Simulation summary

In-Zn-O in the amorphous phase (In:Zn at. ratio 5:1), O atom (bonded to 3 In and 1 Zn; 3.19 Å from the defect) at an O vacancy holding two H (charge +2; as one H on metal and a hydroxyl; the missing O was bonded to 3 In; nearest metals In at 2.0 Å, In at 2.1 Å, In at 2.3 Å, Zn at 3.4 Å and In at 3.6 Å)
functional: r2SCAN
remark: such values missed their lab check; a learned potential made the glass
¹⁷O NMR quadrupolar coupling parameter C_Q: -3.19 MHz
EFG asymmetry parameter η: 0.53

Ge(111) with one H on each top Ge atom, etch step (*Ge)3Ge(CH3) + HF(g) → (*Ge)2GeF(CH3) + *GeH (HF breaking the Ge-Ge back bond), 1.25 nm² supercell
functional: ωB97M-V//r2SCAN+rVV10
remark: not checked against measurements
adsorption energy before reaction (negative if bound): -0.13 eV
energy change from the separated reactants to the product: 0.56 eV

polar orthorhombic (Pca21) ZrO2 with Al on 6.25% of the cation sites and Ta on 6.25% of the cation sites, (001) film at -2% biaxial strain, one quasi-random Zr28Al2Ta2O64 cell, uniform polarization reversal through the tetragonal structure
functional: r2SCAN
remark: not checked against measurements
polarisation switching barrier: 38.0 meV per formula unit
ΔE(reversed − initial), same dopant site occupancy: 2.4 meV per formula unit
spontaneous polarisation along c, taken as half the switched charge: 54.3 μC/cm²

Pca21 Y:HfO2 (6.25% Y on the cation sublattice, 1.56% compensating V_O on the O sublattice, dopants filling adjacent (001) cation planes in sequence), stress-free Hf30Y2O63 supercell, uniform ferroelectric switching through the tetragonal phase
functional: r2SCAN+rVV10
remark: this method missed its lab check; real films switch at far lower fields
intrinsic coercive field from the maximum slope of the switching path, forward: 15.0 MV/cm
intrinsic E_c from the steepest slope of the path (backward): 14.2 MV/cm